DFT results

## single N atom on suspended graphene containing a Stone–Wales defect
r2SCAN+rVV10 results
remark: barely checked against measurements; bonds of the sheet break open; new bonds form within the sheet
energy relative to ½ N2, at its deepest site: 1.26 eV
energy of the most stable site referenced to the pristine-sheet adatom: -3.06 eV